Computed values

GaAu2AgSc4 (space group R-3m) by r²SCAN -> mean Bader basin volume V_Bader of Sc 11.5 Å3, mean Bader basin volume V_Bader of Ag 24.6 Å3, mean Bader basin volume V_Bader of Au 29.8 Å3, mean Bader basin volume V_Bader of Ga 24.8 Å3